{"formula": "Bi₂Te₂O₇", "sg": "C2/m, no. 12", "case": "-1% uniaxial strain parallel to [100]", "xc": "r2SCAN", "remark": "without LO-TO splitting", "top zone-centre optical mode [1/cm]": 716}
{"formula": "KNa₂ZnH₅", "sg": "Immm, no. 71", "xc": "PBEsol", "remark": "without LO-TO splitting", "top zone-centre optical mode [1/cm]": 1268}